First-principles data

PBE0-D3(BJ)//ωB97X-D3(BJ) run on gaseous SnMe2(OH)2, name: dihydroxodimethyltin (remark: not checked against measurements) finished: first vertical ionization energy = 9.86 eV, adiabatic IE = 9.33 eV, electron affinity (adiabatic) = 0.05 eV, vertical detachment energy of the anion = 1.58 eV
HSE run on beta-Si3N4 (P63/m), B on Si's site next to interstitial H, charge -1, spin 1/2, about C1 symmetry, nucleus: N with 3 Si at 1.73 to 1.74 Å, 2.5 Å from the atom with the most spin (remark: this charge is never the stable one) finished: ¹⁴N A-tensor eigenvalue of smallest magnitude = 1.89 MHz, ¹⁴N principal hyperfine coupling constant (middle by magnitude) = 1.91 MHz, largest-magnitude principal value of the ¹⁴N hyperfine tensor = 8.54 MHz, core-polarization correction to the ¹⁴N Fermi-contact hyperfine coupling = -1.97 MHz
PBEsol on rescaled r2SCAN geometries run on molybdenum monophosphide (P6̄m2), suspended (101̄0)-oriented film, 1.12 nm in thickness,, 8 atomic layers thick, different top and bottom surfaces, ordered adsorption of H (9.7 atoms/nm²) on the P-terminated top only, conduction along [0001] at 300 K (remark: not checked against measurements) finished: G_ball/W = 7.25 G₀/nm, ballistic conductance per unit cross-sectional area = 0.504 ×10¹⁵ S/m², ballistic conductance per unit area relative to bulk = 0.665, fraction of bulk conductivity at the same constant scattering time = 0.393, ballistic conductance normalized to the clean-film value in the same crystallographic direction = 0.822
r²SCAN run on V_O defect in amorphous In₂O₃, 180-atom supercell, sample 5, E_F at the CBM, referenced to ½O₂ (remark: a learned potential made the glass; not checked against measurements) finished: combined formation (lowest) and long-range migration energy, E_f + E_b, in the +2 charge state = 2.06 eV
r2SCAN+rVV10 on rev-vdW-DF2 geometries run on unmodified tungsten (110), ordered monolayer of the phosphonic acid C12H27O3P (R-PO(OH)2 → RPO3H* + ½ H2, R = dodecyl) (remark: this kind of calculation missed its lab check) finished: energetically most favorable coverage on a per-molecule basis (out of 3.54, 4.04 and 4.72) = 4.72 molecules/nm²
optB88-vdW//rev-vdW-DF2 run on H-transfer step from adsorbed C₂H₅ to the Ni(111) surface, C₂H₅* → C₂H₄* + H* (remark: not checked against measurements) finished: ΔE of reaction with adsorbates at infinite separation = -0.30 eV
r²SCAN run on α-quartz SiO2 (P3221), F on O's site next to F on O's site, charge 0, C1 symmetry, local vibrational mode: the only one, mainly a stretch of Si-F, in a phonon gap (remark: its lab check passed, but had no case like this; the structure may be metastable in r2SCAN) finished: ²⁸Si→³⁰Si isotope shift of the harmonic frequency for one Si atom 1.57 Å from the defect's F = -12.9 cm⁻¹
PBE0-D3(BJ) run on gaseous WCl5(AsH3) finished: shortest W-Cl bond in the coordination sphere of the central atom = 2.259 angstrom, r_max(W–Cl), central atom to ligand = 2.321 angstrom, interatomic distance between the central tungsten atom and the arsenic atom of the ligand = 2.687 angstrom, partial charge on the central W from IAO population analysis = 1.18 e, Bader partial charge on the W centre = 2.27 e
CCSD(T)//ωB97X-D3(BJ) run on the gas-phase dissociative ionization e⁻ + ZnCl2(OH2) → ZnCl2⁺ + H2O + 2 e⁻ (remark: not checked against measurements) finished: thermochemical reaction threshold ΔE(0 K) = 12.32 eV
r2SCAN+rVV10 run on polar orthorhombic (Pca21) ZrO2 with Ti on 6.25% of the cation sites, (001) film at +1% biaxial strain, one quasi-random Zr30Ti2O64 cell finished: effective coordination number (ECN) of Ti = 5.4, average first-shell bond length of Ti = 1.983 angstrom, effective coordination number (ECN) of Zr = 6.6, average first-shell bond length of Zr = 2.147 angstrom, effective coordination number (ECN) of O = 3.3, average first-shell bond length of O = 2.134 angstrom
PBE0-D3(BJ)//ωB97X-D3(BJ) run on gas-phase reaction e + TaCl₅(NH₃) → TaCl₄(NH₃) + Cl⁺ + 2e (remark: not checked against measurements) finished: thermochemical reaction threshold ΔE(0 K) = 16.74 eV
ωB97X-D3(BJ) run on gaseous GeMe(NH2)⁻, doublet, anion of: amido(methyl)germanium (remark: more diffuse functions might bind the anion more; the ion is at best metastable) finished: zero-point energy = 1.631 eV, minimum harmonic frequency ω_min = 145 cm⁻¹, highest harmonic frequency ω_max = 3594 cm⁻¹
LAK on r2SCAN geometries run on amorphous InGaZnO_x (In/Ga/Zn molar ratio 4/2/3), O atom (bonded to 2 In and 2 Zn; 2.70 Å from the defect) at interstitial H (charge -1; as H on metal; nearest metals Zn at 1.8 Å, In at 1.9 Å, Zn at 3.0 Å, Zn at 3.1 Å and In at 3.2 Å) (remark: such values missed their lab check; a learned potential made the glass; usually not the lowest form at this charge) finished: oxygen-17 quadrupolar coupling C_Q = -1.22 MHz
HSE run on interstitial O in amorphous In-Ga-Zn oxide (In:Ga:Zn = 4:1:1), at a site where it rests at charge 0 as a peroxide ion, with O bonded to Zn at 2.08 Å, In at 2.16 Å, and O bonded to In at 2.18 Å, In at 2.31 Å, Zn at 2.36 Å (remark: a learned potential made the glass; not checked against measurements, and a related check on crystals missed; a single hole may be bound too weakly; one site in one model) finished: effective electron–electron correlation energy U = -0.85 eV
PBE0-D3(BJ)//ωB97X-D3(BJ) run on gas-phase dissociative electron attachment e⁻ + GeMeCl2 → GeMeCl + Cl⁻ (remark: not checked against measurements) finished: thermochemical reaction threshold ΔE(0 K) = -0.80 eV
r2SCAN-D4//ωB97X-D3(BJ) run on the gas-phase dissociative ionization e⁻ + FSO3H → OSFO2 + H⁺ + 2 e⁻, parent molecule: fluorosulfonic acid (remark: not checked against measurements) finished: thermochemical reaction threshold ΔE(0 K) = 17.86 eV
PBEsol on HSE06 geometries run on diamond cubic Si (Fd-3m), interstitial Ge, charge +1, spin 1/2, about C3v symmetry, nucleus: Si with 4 Si at 2.38 to 2.40 Å and 1 Ge at 2.71 Å, 2.71 Å from the atom with the most spin (remark: this charge is never the stable one; probably depends on the cell's size) finished: ∫(ρ↑ − ρ↓) dV over the atom's Voronoi cell = 0.019 electrons
HSE run on zinc-blende aluminium arsenide (F4̄3m), substitutional Mn impurity at the Al site (remark: this method missed its lab check on levels) finished: 0–0 transition energy for electron capture starting from charge state 0 = 1.61 eV, lattice reorganization energy λ (e⁻ capture, initial q = 0) = 0.17 eV, mean phonon energy ħω for electron capture at q = 0 = 39 meV, lower bound on the electron–phonon coupling strength (Huang–Rhys S) for electron capture at defect charge 0 = 4.2, classical barrier height E_b for radiationless electron capture at defect charge 0 = 3.14 eV, emission peak energy for radiative electron capture in charge state 0 = 1.45 eV
r²SCAN run on zinc-blende GaAs (F-43m), La on Ga's site, neutral, La relaxed off the site finished: La off-centering distance d_off = 0.95 angstrom
r2SCAN+rVV10 run on SiCl4 adsorbed on bare anatase TiO2(101), coverage 0.86 per nm², intact (remark: at best metastable, as a reacted form is lower in r2SCAN+rVV10) finished: shortest bond length between an Cl atom of the adsorbate and an Ti atom of the surface = 3.03 angstrom, largest change in Si–Cl bond distance upon adsorption = 0.019 angstrom
PBEsol ΔSCF on r2SCAN geometries run on wurtzite gallium(III) nitride (P6₃mc), substitutional F impurity at the N site, charge +2, atom: N with 4 Ga at 1.89 to 1.97 Å, 3.2 Å from the defect (remark: such values missed their lab check) finished: N 1s XPS chemical shift relative to the defect-free host = 0.93 eV
RPBE run on Ta at the Cu/TiN coincidence phase boundary with (111) planes facing each other and Ti-terminated TiN, Γ = 1/0.66 atoms/nm², 4:3 interface supercell, twisted by 30°, TiN lattice strained -2.4% and -2.4% (remark: not checked against measurements; an idealized interface, with no sites tried inside the TiN) finished: segregation energy at the preferred site with respect to the substitutional position in bulk Cu (negative = exothermic) = -0.51 eV
PBEsol on r2SCAN+rVV10 geometries run on a shorted capacitor of wurtzite Al0.67Sc0.33N (0001) between Ti-ended TiN(111) electrodes, 8 cation planes thick, ordered alloy with zigzag chains of the rarer cation, rock-salt TiN strained to fit the film, abrupt single-domain model, with 1/3 N removed for each outermost cation at its top interface (remark: not checked against measurements; the electrode is strained by up to 5.6%; a band edge may be pinned at the Fermi level) finished: difference in electron barrier height averaged over both contacts (upward minus downward polarisation) = -0.47 eV
PBEsol ΔSCF on r2SCAN+rVV10 geometries run on clean α-Al₂O₃(0001) surface, surface Al atom (bonded to 3 O, and to Cl of the adsorbate; 0.6 Å above the adsorbate-free surface's top heavy atom; one of 2 alike) beside reacted SiH2Cl2 (split into SiH2 (on O) and 2 × Cl (on Al)), adsorbed at a surface density of 0.73 × 10¹⁴ per cm² (remark: its lab check passed, but had no case like this; other products may be lower) finished: E_B(Al 2p3/2) − E_B(substrate Al 2p3/2) = -0.16 eV
r2SCAN+rVV10 run on NbCl₅ on an otherwise clean Co(0001) surface, molecularly adsorbed at 1.19 per nm² finished: shortest bond length between an Nb atom of the adsorbate and an Co atom of the surface = 2.47 angstrom, shortest bond length between an Cl atom of the adsorbate and an Co atom of the surface = 2.33 angstrom, largest change in Nb–Cl bond distance upon adsorption = 0.367 angstrom
HSE run on sinoite (disilicon dinitride oxide), complex of an O antisite on the N site and the N vacancy, charge +1, spin 1/2, about C1 symmetry, nucleus: Si with 1 O at 1.61 Å and 2 N at 1.70 to 1.72 Å, with the most spin (remark: this charge is never the stable one) finished: ∫(ρ↑ − ρ↓) dV over the atom's Voronoi cell = 0.284 electrons, s-projected spin magnetization within the atom's PAW sphere = 0.041 electrons, site-projected net spin of p character (PAW sphere) = 0.093 electrons, integrated d spin density inside the atomic PAW sphere = 0.018 electrons
r2SCAN-D4/SMD//B3LYP-D4 run on breaking of the silicon-silicon bond in Si(OH)₂F-SiH₃ (a molecular model of silicon) by the HF₂⁻ ion in water, 3 additional explicit water molecules, 1 M etchant, associative mechanism (remark: this method missed its lab check) finished: Gibbs free energy of the reactant complex relative to the separated reactants at 25 °C = -0.2 kJ mol⁻¹, Gibbs free energy change at 25 °C from the separated reactants to transition state 1 (Si-F bond-forming step) = 15.9 kJ mol⁻¹, relative Gibbs energy of intermediate 1 (adduct, 25 °C, separated reactants = 0) = 1.7 kJ mol⁻¹, ΔG(TS2, Si–Si cleavage) vs. separated reactants at 25 °C = 59.9 kJ mol⁻¹, ΔG of the second intermediate vs. separated reactants (bond broken, new group bound to the center, 25 °C) = 25.1 kJ mol⁻¹, ΔG_PC relative to isolated reactants (T = 25 °C) = -122.2 kJ mol⁻¹
PBE0-D3(BJ)/SMD//B3LYP-D4 run on aqueous oxidation of the Si-Si bond of SiHF-Si on an edge of a ten-atom cage cut from silicon and capped with H, as on a (100) face (a cluster model of silicon) by peracetic acid, with 3 extra water molecules treated explicitly, 1 mol L⁻¹ etchant, oxidation via a multistep mechanism (remark: this method missed its lab check) finished: Gibbs free energy of the reactant complex relative to the separated reactants at 25 °C = 27.0 kJ mol⁻¹, Gibbs free energy change for forming the intermediate adduct from the separated reactants at 25 °C = 38.6 kJ mol⁻¹, ΔG_PC relative to isolated reactants (T = 25 °C) = -458.0 kJ mol⁻¹
PBE0-D3(BJ)/SMD//B3LYP-D4 run on reaction of HF with SnH₃(GeH₃) in water to give GeH₃F and SnH₄, 1 mol dm⁻³ in pure water, undissociated forms, no explicit solvent (remark: checked against only a few measurements; the continuum hydrates HF too weakly) finished: Gibbs free energy change for the reaction at 25 °C = -0.6 kJ mol⁻¹
GGA-PBEsol run on rutile TiO2 with 2 La for Ti and 2 interstitial Li in 8 formula units, lowest arrangement found, stress-free, space group Ima2, the ideal rutile cell's axes a ≤ b, single domain at 0 K and fixed strain (remark: the same calculation in r2SCAN+rVV10 missed its lab check; undoped rutile TiO2 comes out much too soft) finished: b-axis relative permittivity between −1 and +1 MV/cm = 33.9, P_ind along b at 1 MV/cm = 2.91 μC/cm², stored energy density U under an electric field of 1 MV/cm along b = 1.45 J/cm³
scalar-relativistic MP2 run on potassium–palladium neutral-atom pair in isolation, energy: CM frame, scattering: classical, potential: repulsive part, state: lowest found (remark: not checked against measurements) finished: transport cross section at 100 eV = 3.89 Å², transport cross section at 300 eV = 2.43 Å², transport cross section at 1000 eV = 1.33 Å², transport cross section at 3000 eV = 0.657 Å²
RPA@r2SCAN on r2SCAN+rVV10 geometries run on 180° polarization domain wall on (101̄0) in wurtzite-structure AgI, zigzag inversion domain wall, IDB* model (remark: not checked against measurements; sensitive to the k-mesh; a lower form on the path isn't counted; in a short cell, with convergence untested) finished: σ_DW = 31 mJ/m²